FeB-type hafnium monoboride / r²SCAN+rVV10 / D_calc 12.26 g/cc / energy above the convex hull of competing phases 11 meV per atom / E_coh 7.30 eV per atom / density of states at the Fermi energy 0.37 per eV per atom; vs experiment: density = 12.19 g/cm³ (orthorhombic)
Ba2CeMnO5 in Cmc21 / r²SCAN+U / D_calc 6.11 g/cc / energy above the convex hull of competing phases 59 meV per atom
cubic intermetallic LiPd6Pt in No. 225 / DFT-r2SCAN / D_calc 11.93 g/cc / energy above the convex hull of competing phases -7 meV per atom / E_coh 4.17 eV per atom / density of states at the Fermi energy 1.29 per eV per atom
cubic intermetallic Hf6Os7Al16 in No. 225 / DFT-PBEsol / D_calc 10.29 g/cc / energy above the convex hull of competing phases 42 meV per atom / density of states at the Fermi energy 0.54 per eV per atom
ScMg2Ag in F-43m / DFT-r2SCAN / D_calc 4.18 g/cc / energy above the convex hull of competing phases 5 meV per atom / E_coh 2.72 eV per atom / density of states at the Fermi energy 0.51 per eV per atom
hexagonal cerium gold antimonide (CeAuSb) in No. 194 / DFT-r2SCAN / D_calc 9.59 g/cc / energy above the convex hull of competing phases -15 meV per atom / E_coh 4.35 eV per atom / density of states at the Fermi energy 0.05 per eV per atom
cubic intermetallic Y15PdAu16 in No. 225 / DFT-r2SCAN / D_calc 10.51 g/cc / energy above the convex hull of competing phases 63 meV per atom / E_coh 4.66 eV per atom / density of states at the Fermi energy 0.67 per eV per atom
SrCu3Ga2 in Cmcm / DFT-r2SCAN / D_calc 6.59 g/cc / energy above the convex hull of competing phases 43 meV per atom / E_coh 3.45 eV per atom / density of states at the Fermi energy 0.42 per eV per atom
tetragonal thallium holmium telluride (TlHoTe4) in No. 125 / r²SCAN+rVV10 / D_calc 7.47 g/cc / energy above the convex hull of competing phases 9 meV per atom
Pd2HfGa in Fm-3m / DFT-r2SCAN / D_calc 11.85 g/cc / energy above the convex hull of competing phases 33 meV per atom / E_coh 5.12 eV per atom / density of states at the Fermi energy 0.53 per eV per atom
wurtzite-stannite Cu2CdSiSe4 / DFT-r2SCAN / D_calc 5.40 g/cc / energy above the convex hull of competing phases -3 meV per atom / E_coh 3.43 eV per atom
tetragonal lithium copper aluminum telluride (LiCuAl2Te4) in No. 121 / optB86b-vdW / D_calc 4.64 g/cc / energy above the convex hull of competing phases 20 meV per atom